According to rev-vdW-DF2, the reaction Rh(Cp)* + O* → Rh* + cyclo[CH(O)CHCHCHCH]* on Rh(100) (remark: this method puts whole depositions too far uphill) has an energy change of the surface reaction, each species adsorbed on its own of 0.36 eV. At the r2SCAN+rVV10//rev-vdW-DF2 level, the reaction Al(N(CH3)2)2* → Al(N(CH3)2)* + N(CH3)2* on Al-terminated NiAl(100) (remark: this method puts whole depositions too far uphill) shows an energy change of the surface reaction, each species adsorbed on its own of -0.14 eV. At the r2SCAN+rVV10//rev-vdW-DF2 level, the elementary step CHCHCCHCH* + * → CHCHCCHC* + H* on Ir(100) (remark: not checked against measurements) shows an energy change of the surface reaction, each species adsorbed on its own of 0.37 eV. At the rev-vdW-DF2 level, the reaction SiCl2CH3* → SiClCH3* + Cl* on Si/Ti-terminated Ti5Si3(0001) (remark: not checked against measurements; the program warned about an electronic state) shows an energy change of the surface reaction, each species adsorbed on its own of -1.19 eV. According to rev-vdW-DF2, the reaction Al(iPr-amd)Cl* → Al(iPr-amd)* + Cl* on Al/Cu-terminated θ-CuAl2(101) (iPr-amd: N,N'-diisopropylacetamidinate) (remark: this method puts whole depositions too far uphill) has an energy change of the surface reaction, each species adsorbed on its own of 0.28 eV. At the r2SCAN on r2SCAN+rVV10 geometries level, the reaction Si-O + H2 → Si-H + H-O of one molecule with one Si-O bond in densified amorphous SiO2 (at one 1.65 Å bond picked for a low transition state, with the attacked Si bonded to 4 O, and the leaving O to 2 Si at an angle of 124° to the bond) (remark: the same calculation in r2SCAN+rVV10 missed its lab check on reaction energies; the glass is a bond-switching model) shows a product-state energy with the free molecule plus empty glass as the zero of energy (negative = more stable) of 0.41 eV. At the HSE06-D3(BJ)//r2SCAN+rVV10 level, the ligand transfer F* + TiCl4 → Cl* + TiFCl3, which hands Cl to a top Al atom (originally bonded to 2 O and 2 F; already with 2 Cl in place of as many F) on fluorinated α-Al<sub>2</sub>O<sub>3</sub>(0001) with 10.2×10¹⁴ F/cm² (1.37 nm² slab cell) (remark: not checked against measurements; the ligand ends on another atom; the starting surface has a lower form) shows a ΔE<sub>rxn</sub> (separated reactants → separated products) of -0.07 eV.